DFT results

At the phonons alone in PBEsol, at 300 K level, Zr2BSe MAX phase shows an electron MFP at 300 K of 5.1 nm.

At the r2SCAN+D4 level, molybdic anhydride (MoO3) (C2221) (remark: or more) shows a maximum directional electron effective mass of 50 m_0 and a largest principal effective mass of holes of 50 m_0.

According to DFT-r2SCAN, Ca2FeN2 (C2/m) has a net magnetization of 0.00 T and an energy gain of the FM state over the most stable alternative spin configuration of -344 meV per magnetic atom.

According to optB86b-vdW, PbAuTe3 (R3m) (nonmagnetic calculation) has a ρ of 8.98 g/cm3 and an electronic DOS g(EF) of 0.544 per eV per atom.

According to DFT-PBEsol, NdRe2Si2 (Imma) has a PBEsol (∂P/∂T)_V at 300 K of 2.88 MPa/K and an abs(mean αL) (PBEsol, 300 K) of 6.4 ppm/K.

At the DFT-r2SCAN level, Ca4Sb3 (I-43d) shows a theoretical band gap Eg of 0.0 eV.

According to DFT-r2SCAN, YTi2O5F (Cm) has a ρ of 4.21 g/cm3, an energy relative to the most stable decomposition products of 12 meV atom⁻¹ and an atomization energy per atom of 6.79 eV atom⁻¹.

At the r2SCAN+rVV10 level, Ag2PtCl6 (P-31m) shows a ΔEf of -0.7 eV atom⁻¹. Experimentally, Ag2PtCl6 (Fm-3m) has a formation enthalpy of -528 kJ/mol (298 K).

At the DFT-r2SCAN level, PaIr2P2 (P-3m1) shows a net spin moment of 0.0 μB per atom.

At the rev-vdW-DF2 level, Li2TlO(OH) (Amm2) shows a theoretical band gap Eg of 0.8 eV.

At the r2SCAN+rVV10 level, CsGeF3 (R3m) shows a highest Γ-point phonon frequency without LO–TO splitting of 477 cm^-1, a position of the strongest Raman peak between 120 and 400 cm⁻¹ of 279 cm^-1, a Raman scattering efficiency of the strongest peak in the 120–400 cm⁻¹ range of 14.7 10⁻⁹ per cm and steradian, a total Raman dS/dΩ (non-LO modes, 120–400 cm⁻¹) of 20.3 10⁻⁹ per cm and steradian and an integrated intensity of the strongest Raman peak between 120 and 400 cm⁻¹ relative to the whole spectrum of 10 %.

At the r2SCAN+rVV10 level, Cs2NiBi2 (Cmcm) shows a ΔEf of -0.3 eV atom⁻¹.

At the DFT-r2SCAN level, high-temperature lanthanum orthoborate (temperature: 300) shows a lattice thermal conductivity along the most conductive direction at 300 K (BTE, r2SCAN) of 3.15 W/(m·K), a smallest principal value of the lattice thermal conductivity tensor at 300 K from the Boltzmann transport equation with r²SCAN of 1.77 W/(m·K), a lattice thermal conductivity anisotropy ratio κ_max/κ_min at 300 K (BTE, r2SCAN) of 1.78, a lattice contribution to the thermal conductivity at 300 K (directional average, single isotope per element, r2SCAN + BTE) of 2.51 W/(m·K), a mean relative spectral width of the phonon modes at 300 K from Boltzmann transport theory at the r²SCAN level of 5.7 % and a ratio of coherence conductivity κc to total lattice thermal conductivity κL at 300 K (BTE with the r2SCAN functional) of 15 %.

According to DFT-HSE06, NbVO5 (Cmcm) has a theoretical min. direct gap of 2.45 eV.

According to an independent-particle absorption spectrum (r2SCAN, shifted to HSE06's gap), hexagonal YAlO3 (P63/mmc) (remark: by direct transitions alone, 0.56 eV above the indirect gap) has an absorption onset (α = 1 μm⁻¹) of 5.91 eV.

According to DFT-r2SCAN, Li3Pd2Bi2 (R3m) has a spectral width of the transparent region above the lowest plasmon frequency of 0.00 eV, a hyperbolic window width ΔE of 0.00 eV, a CIE 1976 a,b chroma of 54, a CIE 1976 lightness (L*) of 80, an a* of 12 and a b* component in CIE L*a*b* color space of 53.

According to DFT-r2SCAN, Rb6CdP (P3m1) has a ρ of 2.15 g/cm3, an energy relative to the most stable decomposition products of 77 meV atom⁻¹, an atomization energy per atom of 1.24 eV atom⁻¹ and an electronic DOS g(EF) of 0.61 per eV per atom.

According to DFT-PBEsol, Pd2CuBe (Fm-3m) has a volume per atom of 12 Å³ per atom.

According to r2SCAN+rVV10, YZrNbN3 (P3m1) has a ρ of 7.17 g/cm3, an energy relative to the most stable decomposition products of 73 meV atom⁻¹, an atomization energy per atom of 7.02 eV atom⁻¹ and an electronic DOS g(EF) of 0.30 per eV per atom.

At the DFT-r2SCAN level, scandium carbodiimide (Sc2(CN2)3) (R-3c) shows a theoretical band gap Eg of 3.7 eV.

At the DFT-r2SCAN level, Sr3Ge2N2 (P21/m) shows a ρ of 4.63 g/cm3, an energy relative to the most stable decomposition products of -10 meV atom⁻¹, an atomization energy per atom of 4.06 eV atom⁻¹ and an electronic DOS g(EF) of 0.15 per eV per atom.

At the r2SCAN with independent particles and HSE06's gap level, calcium metatantalate (CaTa2O6) (P-31m) (gap: HSE06, wavelength: 589, thickness: 500) shows a difference in optical absorption threshold between polarizations of 0.07 eV, an α at λ = 589 nm of 0.00 per μm, an ion-clamped dielectric constant within the independent-particle approximation (IPA) of 3.91 and a constringence of 36.9.

At the DD-r2SCANH with spin-orbit coupling level, paralaurionite (lead chloride hydroxide) shows a difference between the lowest direct and fundamental band gaps (E_dir − Eg) in DD-r2SCANH of 0.00 eV.

At the DFT-r2SCAN level, Tl2BiF7 (Cm) shows a theoretical band gap Eg of 3.0 eV.